First-principles data

PBE0-D3(BJ) on r2SCAN+rVV10 geometries run on ZrO2 (amorphous), reaction Zr-O + NH3 → Zr-NH2 + H-O of one molecule with one Zr-O bond, single reaction site picked for a low TS: breaking bond 2.02 Å, first shell of attacked Zr 6 O, first shell of leaving O 3 Zr, angles to the bond at leaving atom 130° and 132° (remark: barely checked against measurements; a learned potential made the glass; other bonds change too; probably about 0.2 eV too low, to judge by coupled cluster on molecules; the search is unsure in glasses with a metal; includes the molecule's move from another atom, where it may react more easily; the attacked bond doesn't fully break) finished: activation barrier (from the molecule's lowest state beside the bond) = 0.84 eV